First-principles data

At the r2SCAN+rVV10 level, Cd substituting for Ni in BiNiF6 in R-3 (1 in 4) (remark: doubtful) shows a spin polarisation near the Fermi level of 16.62 %.

According to DFT (PBEsol), Ni substituting for V in CaV2O4 in Cmcm (1 in 12) (remark: doubtful: the cells may be in different spin or electronic states, so their differences needn't come from the stated change) has a spin polarisation near the Fermi level of 0.59 %, a net spin magnetization integrated over the cell of 3.88 μB and a maximum site-projected spin moment of 1.394 μB.

At the DFT (PBEsol) level, Mn at the Cu position (5-fold site) in orthorhombic Sr2MgCu3As4 in C222 (1 in 9) (remark: doubtful) shows a spin polarisation near the Fermi level of -13.14 %.

According to DFT (PBEsol), a neutral missing Mo atom (next to 3 Co, 10 Mo and 1 Ti) in monoclinic TiMo6Co in C2/m (24-atom cell) has a spin polarisation near the Fermi level of 0.06 %, a net spin magnetization integrated over the cell of 2.152 μB and a maximum site-projected spin moment of 1.194 μB.

According to r2SCAN meta-GGA, Mo at the W position (site 1 of 3) in trigonal TaW3Se7Te in P3m1 (16.7% Mo) has a spin polarisation near the Fermi level of -2.33 %, a net spin magnetization integrated over the cell of 1.664 μB and a maximum site-projected spin moment of 0.404 μB.

According to HSE06 hybrid DFT, Cl substituting for O in corundum-type V2O3 in R-3c (1 in 24) has a spin polarisation near the Fermi level of 99.95 %, a net spin magnetization integrated over the cell of 33 μB and a maximum site-projected spin moment of 1.728 μB.

According to DFT (PBEsol), a neutral missing U atom in orthorhombic UCo2Si2 in Fmmm (30-atom cell) has a spin polarisation near the Fermi level of 5.96 %.

At the r2SCAN meta-GGA level, Co at the vanadium position in alpha-copper(II) orthovanadate (1 in 4) (remark: doubtful: the cells may be in different spin or electronic states, so their differences needn't come from the stated change) shows a spin polarisation near the Fermi level of 19.72 % and a net spin magnetization integrated over the cell of 7.888 μB.

According to HSE06 hybrid DFT, a (100) film of CoZnSn (about 10 Å thick (on the ordered crystal's own axes), with Mn for the outermost Co) has a spin polarisation near the Fermi level of 12.24 % and a maximum site-projected spin moment of 3.911 μB.

At the DFT (PBEsol) level, the (1 1 0) surface plane of Heusler TiCo2Sn in Fm-3m (6.4 Å film) (remark: doubtful) shows a spin polarisation near the Fermi level of -0.06 %.

At the r2SCAN meta-GGA level, the (11-20) surface plane of rhombohedral Co3AgCu3 in R3m (6.4 Å film) (remark: doubtful) shows a spin polarisation near the Fermi level of -41.24 %.

According to DFT (PBEsol), the (110) surface of FePd2Cu in P4/mmm (7.7 Å film) (remark: doubtful) has a spin polarisation near the Fermi level of -57.25 %.

At the DFT (PBEsol) level, tetragonal Y2FeAl5Ga in I4mm (remark: doubtful) shows a spin polarisation near the Fermi level of -21.28 %, a maximum site-projected spin moment of 0.727 μB and an orbital moment m_orb of the most strongly magnetic element of 0.034 μB.

According to r2SCAN meta-GGA, Rh at the Ir position in monoclinic LaIrO4 in P21/c (1 in 4) (remark: doubtful: the average over energy may be far from the value at the Fermi level itself, and can even change the other way) has a spin polarisation near the Fermi level of -14.04 %.

At the r2SCAN meta-GGA level, Mo at the vanadium position in orthorhombic VPd4Cu3 in Pmma (1 in 4) shows a spin polarisation near the Fermi level of 24.16 % and a maximum site-projected spin moment of 1.704 μB.

At the HSE06 hybrid DFT level, a (001) slab of Co2Pt (about 11 Å thick, with Fe for the outermost Co) (remark: doubtful) shows a spin polarisation near the Fermi level of -31.68 %.

At the DFT (PBEsol) level, the (11-20) surface of CoAl5 in P-3m1 (8.4 Å film) shows a spin polarisation near the Fermi level of -26.43 % and a maximum site-projected spin moment of 0.911 μB.

According to vdW-DF, a neutral Ni-on-Fe antisite in Sr2FeNiO6 in Fm-3m (40-atom cell) (remark: doubtful) has a spin polarisation near the Fermi level of -24.34 % and a net spin magnetization integrated over the cell of 13.24 μB.

According to DFT (PBEsol), the (11-20) surface plane of rhombohedral CoCu5Al in R3m (3.8 Å film) has a spin polarisation near the Fermi level of -34.76 % and a maximum site-projected spin moment of 1.857 μB.

At the vdW-DF2 level, cubic HfMnIr2 in Fm-3m shows a spin polarisation near the Fermi level of -23.25 % and a maximum site-projected spin moment of 3.729 μB.

At the r2SCAN meta-GGA level, the (0 1 0) surface plane of orthorhombic CrGa2Sb2 in Ibam (11.7 Å film) (remark: doubtful) shows a spin polarisation near the Fermi level of -57.50 %.

At the vdW-DF-cx level, a (100) slab of Ti2Pd2In (about 11 Å thick (on the ordered crystal's own axes), with Pt for the outermost Pd) shows a spin polarisation near the Fermi level of 10.07 % and a maximum site-projected spin moment of 0.481 μB.

At the HSE06 hybrid DFT level, a neutral missing O atom (5-fold site) in tetragonal Ca6VO8 in I4/mmm (30-atom cell) shows a spin polarisation near the Fermi level of 99.16 %, a net spin magnetization integrated over the cell of 4 μB and a maximum site-projected spin moment of 1.632 μB.

According to r2SCAN meta-GGA, Ni8Ge in I4/mmm (remark: doubtful: the average over energy may be far from the value at the Fermi level itself, and can even change the other way) has a spin polarisation near the Fermi level of -59.04 %.

According to HSE06 hybrid DFT, the (1 1 1) surface plane of L12 USn3 (7.9 Å film) (remark: not the ground state) has a spin polarisation near the Fermi level of -2.70 % and a maximum site-projected spin moment of 2.510 μB.

At the DFT-LDA level, Se substituting for Ni (site 2 of 2) in La4Ni3O8 in I4/mmm (1 in 6) (remark: doubtful) shows a spin polarisation near the Fermi level of -25.86 %.

According to DFT-LDA, Co at the Mn position in Cu3Au-type MnPt3 (1 in 8) has a spin polarisation near the Fermi level of 18.34 %, a net spin magnetization integrated over the cell of 31.89 μB and a maximum site-projected spin moment of 3.619 μB.

At the DFT (PBEsol) level, a neutral native O interstitial in tetragonal Ba2TiRuO6 in P4/mmm (30-atom cell) (remark: doubtful) shows a spin polarisation near the Fermi level of -0.17 %.

At the DFT (PBEsol) level, the (0 0 1) surface plane of orthorhombic FeZn2 in Cmcm (6.3 Å film) (remark: doubtful) shows a spin polarisation near the Fermi level of -42.73 %.

At the DFT (PBEsol) level, Ga at the Co position (site 2 of 2) in C14 TaCo2 in P63/mmc (12.5% Ga) (remark: doubtful: the cells may be in different spin or electronic states, so their differences needn't come from the stated change) shows a spin polarisation near the Fermi level of -5.42 %.

At the HSE06 hybrid DFT level, monoclinic Mg4MnNi7 in P2/m (far pair) (remark: doubtful) shows a spin polarisation near the Fermi level of -5.27 % and a net spin magnetization integrated over the cell of 15.06 μB.

According to r2SCAN meta-GGA, V substituting for Ti in CaTi2O4 in Cmcm (1 in 12) has a spin polarisation near the Fermi level of -21.82 %, a net spin magnetization integrated over the cell of 1.012 μB and a maximum site-projected spin moment of 2.015 μB.